Calculated properties

- NbPd4Cu2 (P1): DFT-r2SCAN nearest-neighbour spacing d(Cu–Cu) 2.55 Å, shortest Pd–Cu bond length 2.62 Å, shortest Nb–Pd bond length 2.64 Å, nearest-neighbour spacing d(Pd–Pd) 2.66 Å
- HfNb2Pd (P4mm): DFT-r2SCAN nearest-neighbour spacing d(Nb–Nb) 2.78 Å, shortest Hf–Pd bond length 2.85 Å
- LaMgRhSn2 (P4/nmm): DFT-r2SCAN shortest Rh–Sn bond length 2.60 Å, shortest Mg–Sn bond length 2.94 Å, shortest La–Sn bond length 3.47 Å
- Na4Pa3O10 (I4/mmm): DFT-r2SCAN shortest Pa–O bond length 2.00 Å, shortest Na–O bond length 2.22 Å
- Ba4IrAg (C2/c): DFT-r2SCAN shortest Ba–Ir bond length 2.90 Å, shortest Ba–Ag bond length 3.39 Å
- Li3TiPt4 (I4/mmm): DFT-r2SCAN shortest Li–Pt bond length 2.54 Å, shortest Ti–Pt bond length 2.61 Å
- C19H14NP (P-1): r²SCAN+rVV10 shortest C–H bond length 1.08 Å, shortest C–N bond length 1.16 Å, nearest-neighbour spacing d(C–C) 1.38 Å, shortest C–P bond length 1.82 Å
- Ta2Rh4Zn3 (C2/m): DFT-r2SCAN nearest-neighbour spacing d(Zn–Zn) 2.55 Å, shortest Ta–Rh bond length 2.63 Å, shortest Rh–Zn bond length 2.65 Å
- Sc3Pd3Zn2 (P63/mcm): DFT-r2SCAN nearest-neighbour spacing d(Zn–Zn) 2.64 Å, shortest Sc–Pd bond length 2.68 Å
- MnRh3S4 (P-43m): DFT-r2SCAN shortest Mn–S bond length 2.20 Å, shortest Rh–S bond length 2.29 Å
- Ca2Mg3Ag2 (C2/m): DFT-r2SCAN shortest Mg–Ag bond length 2.82 Å, shortest Ca–Ag bond length 3.10 Å
- Ba2RhPd (P21/m): DFT-r2SCAN shortest Rh–Pd bond length 2.59 Å, shortest Ba–Rh bond length 2.94 Å
- MgMnCl6 (C2): r²SCAN+U+rVV10 shortest Mn–Cl bond length 2.29 Å, shortest Mg–Cl bond length 2.46 Å
- Mg5Sb4 (Cmce): DFT-r2SCAN shortest Mg–Sb bond length 2.90 Å
- MgFeO3 (R-3): r²SCAN+U shortest Fe–O bond length 1.90 Å, shortest Mg–O bond length 2.03 Å
- LiNb2OTe4Cl10 (P1): r²SCAN+rVV10 shortest Nb–O bond length 1.84 Å, shortest Nb–Cl bond length 2.32 Å, shortest Li–Cl bond length 2.36 Å, nearest-neighbour spacing d(Te–Te) 2.72 Å
- C15H14N2O4 (C2/c): r²SCAN+rVV10 shortest C–H bond length 1.08 Å, shortest C–O bond length 1.22 Å, shortest C–N bond length 1.33 Å, nearest-neighbour spacing d(C–C) 1.39 Å
- Cu3SiO4 (I-42m): DFT-r2SCAN shortest Si–O bond length 1.64 Å, shortest Cu–O bond length 2.03 Å
- Li2Pb3USe6 (C2/m): r²SCAN+rVV10 shortest U–Se bond length 2.82 Å, shortest Li–Se bond length 2.84 Å, shortest Pb–Se bond length 3.00 Å
- W2Mo5 (C2/m): DFT-r2SCAN nearest-neighbour spacing d(Mo–Mo) 2.73 Å, shortest W–Mo bond length 2.73 Å
- SrRh2Zn (R-3m): DFT-r2SCAN shortest Rh–Zn bond length 2.55 Å, shortest Sr–Rh bond length 2.85 Å
- CsRhPbH6 (P3m1): DFT-r2SCAN shortest Rh–H bond length 1.63 Å, shortest Pb–H bond length 2.33 Å, shortest Cs–H bond length 3.02 Å
- LuPdGa (Pnma): DFT-r2SCAN shortest Pd–Ga bond length 2.56 Å, shortest Lu–Pd bond length 2.87 Å
- Li3Rh2Ga3 (R3m): DFT-r2SCAN shortest Li–Ga bond length 2.50 Å, shortest Rh–Ga bond length 2.53 Å, nearest-neighbour spacing d(Li–Li) 2.57 Å
- ZrIrAs (Imm2): DFT-r2SCAN shortest Ir–As bond length 2.42 Å, shortest Zr–As bond length 2.83 Å
- Cs2SbCl4F2 (P-1): r²SCAN+rVV10 shortest Sb–F bond length 2.03 Å, shortest Sb–Cl bond length 2.52 Å, shortest Cs–F bond length 2.99 Å
- Ag3(PF6)Br2 (C2/m): DFT-r2SCAN shortest P–F bond length 1.61 Å, shortest Ag–Br bond length 2.58 Å
- Cs2BaNp2O7 (I4/mmm): DFT-r2SCAN shortest Np–O bond length 1.95 Å, shortest Ba–O bond length 2.95 Å, shortest Cs–O bond length 3.13 Å
- CaCm2S4 (I-42d): DFT-r2SCAN shortest Cm–S bond length 2.81 Å, shortest Ca–S bond length 2.83 Å
- Sc2Rh3Si5 (C2/c): DFT-r2SCAN shortest Rh–Si bond length 2.29 Å, shortest Sc–Si bond length 2.90 Å
- BiMg2IrO8 (Cmmm): DFT-r2SCAN shortest Ir–O bond length 1.81 Å, shortest Bi–O bond length 2.01 Å, shortest Mg–O bond length 2.02 Å
- Ca3Pd2Ge7 (Cmmm): DFT-r2SCAN shortest Pd–Ge bond length 2.45 Å, nearest-neighbour spacing d(Ge–Ge) 2.53 Å, shortest Ca–Ge bond length 3.02 Å